With PBEsol, we obtain for the neutral V_C defect in Nb4GaC2P (No. 187) (32-atom host supercell, chemical potentials taken from the elemental phases) a ΔEf of 2.2 eV.